Simulation summary

| Crystal | Case | Theory | Remark | Result |
|---|---|---|---|---|
| SiH₂Cl₂(ads) → SiHCl₂(ads) + H(ads) on Si-terminated Mo₅Si₃(110) | - | RPBE//rev-vdW-DF2 | not checked against measurements | reaction energy relative to isolated adsorbed species, without coadsorbate interactions -0.77 eV |
| IrHF5 adsorbed on Al/Ir-terminated IrAl(110) | - | rev-vdW-DF2 | this method missed its lab check; some starts fell apart, so it may be short-lived | E_f [reference phases: Ir(s), HF(g), H₂(g)] 0.70 eV |
| Al(CH₃CH(CH₂)CH₃)I2* → AlI₂* + CH₃CH(CH₂)CH₃* over the Al/Sc-terminated Al₃Sc (111) surface | - | harmonic transition-state theory on r²SCAN+rVV10//rev-vdW-DF2 | the same calculation in rev-vdW-DF2 missed its lab check on barriers | log10(k_f/s⁻¹) at 200 °C -0.3; log10(k_f/s⁻¹) at 300 °C 1.9; log10(k_f/s⁻¹) at 400 °C 3.5; base-10 logarithm of the per-site reverse rate constant in s⁻¹ at 300 °C and unit coverages 6.2; log10 of the reactive sticking probability at 300 °C 0.0 |
| (0001)-oriented β-Si₃N₄ with 6.0 NH₂ and 6.0 NH surface species per nm² | band of the bend of NH bonded to two Si (the 2nd highest in wavenumber of 3 such; one mode per cell) at the reacting site after the step N-H* + SiMe2(NMe2)2 → N-SiMe2(NMe2)* + HNMe2, 1.5 nm² cell | PBEsol | such values missed their lab check in r2SCAN+rVV10; the product may have lower forms | ω_harm 1184 cm⁻¹ |